[PBEsol] Ge4MoNbSi8W4 (Amm2, no. 38): density of electronic states g(E) within roughly 0.4 eV on either side of the Fermi level = 0.238 states/eV per atom, energy relative to the composition-weighted average of W2MoGe2Si4 and W2NbGe2Si4 in their Fmm2 forms = 1.120 meV atom⁻¹
[WC] Cd3Mg2S3Te2 (R3m, no. 160), (11-20) surface plane, thickness t = 4.3 Å: ionization potential = 5.84 eV
[PBEsol] Fe5Al8 (I-43m), Pt substituting for Fe (12-fold site), 1 in 10: density of electronic states g(E) within roughly 0.4 eV on either side of the Fermi level = 0.525 states/eV per atom, electron spin polarization in an energy window around EF = -49.63 %, total magnetization of the cell = 12.97 μ_B, maximum site-projected spin moment = 1.888 μ_B
[PET-OMat-S+D3(BJ) (machine-learned potential)] vacancy-ordered double perovskite Cl6Rb2Ti (Fm-3m, no. 225): formation energy per atom = -2.11 eV atom⁻¹ [measured: formation enthalpy -1767 kJ/mol, or -2.035 eV/atom]
[r²SCAN] CdHgP4SiSn (Ama2, no. 40): average distance from Cd to its 4 nearest neighbors = 2.595 Å
[PBEsol] CdNa2S4Sn (I-4, no. 82), (100) surface plane, thickness t = 6.4 Å: ionization potential = 6.01 eV
[WC] Al4CdGa2La (P4/mmm, no. 123): volume per atom = 20.5 Å³/atom
[HSE06] CaF4H2 (Fddd, no. 70), (010) surface plane, thickness t = 7.5 Å: calculated minimum direct band gap = 9.054 eV
[vdW-DF3-opt1] Sr2InGa3S8 (P222) (remark: doubtful: it includes the strain energy of another functional's geometry): formation energy per atom = -1.24 eV atom⁻¹
[PBEsol] C4CdInZn2Zr8 (Imm2, no. 44): formation energy per atom = -0.62 eV atom⁻¹
[HSE12s] Cr (Im-3m, no. 229): density of electronic states g(E) within roughly 0.2 eV on either side of the Fermi level = 0.408 states/eV per atom, avg. Fermi velocity vF = 7.526 10⁵ m/s
[LDA] Ba2MgP2 (Ibam), neutral Mg vacancy, 30-atom cell: calculated widest DOS gap near the Fermi level EF = 0.729 eV, calculated energy gap between occupied and unoccupied states = 0.000 eV
[r²SCAN] Ba2CuLiP2 (P-6m2, no. 187), Zn substituting for Li (ZnLi), 1 out of 4: calculated energy gap between occupied and unoccupied states = 0.000 eV
[LDA] Al4AuPt3Y2 (P-4m2, no. 115): density of electronic states g(E) within roughly 0.4 eV on either side of the Fermi level = 0.585 states/eV per atom
[GAM] LaScNi2Sn2 (P-3m1): bulk modulus K = 75 GPa
[PET-OMat-S (machine-learned potential)] La4Ir2Rh (C2/m): Hill shear modulus = 16.25 GPa, Young's modulus (Voigt–Reuss–Hill average) = 44.31 GPa, Poisson's ratio (Voigt–Reuss–Hill average) = 0.363, polycrystalline P-wave velocity = 2.979 km/s, transverse acoustic velocity vT in polycrystalline form = 1.381 km/s, Debye temperature from elastic constants = 150.7 K
[PBEsol] Cs2BaI4 (C2/m), (001) surface, 9.3 Å film: ionization potential = 5.44 eV
[PET-MAD-S 1.6 (machine-learned potential)] CdSnCl6 (R-3), neutral Sn interstitial, 32-atom cell, from the pure elements: formation energy = 0.47 eV
[PBEsol] BaNi2Sn2O7 (I4/mmm), neutral O vacancy (3-fold site), 24-atom cell, from the pure elements (remark: not the ground state): formation energy = 3.68 eV
[r2SCAN+SOC] AlCu2Pt (C2/m, no. 12), neutral antisite Cu on the Al sublattice (CuAl), 36-atom supercell, referenced to the pure elements (remark: doubtful: it includes the strain energy of another functional's geometry): formation energy = 1.04 eV
[r²SCAN] Be4FeRu3Si4 (Imm2, no. 44): calculated density = 6.512 g/cm^3, mean nearest-neighbor separation = 2.388 Å, unit cell dimension a = 4.139 Å, lattice constant b = 8.274 Å, cell length c = 7.556 Å, average distance from Ru to its 10 nearest neighbors = 2.450 Å
[HSE06] Al3LaNi2 (P6/mmm, no. 191): density of electronic states g(E) within roughly 0.4 eV on either side of the Fermi level = 0.485 states/eV per atom
[PET-OMAD-S (machine-learned potential)] ordered Ta0.5Nb0.5C (P-6m2, no. 187), Si substituting for C (SiC) (next to 3 Nb and 2 Ta), 1 out of 16: energy of substitution = 2.87 eV
[PBEsol+DMFT] CoNi2Cu2 (C2): maximum dynamically screened moment of a d shell in the paramagnetic state = 1.239 μ_B, largest instantaneous d-shell magnetic moment = 1.712 μ_B, m*/m_band = 2.984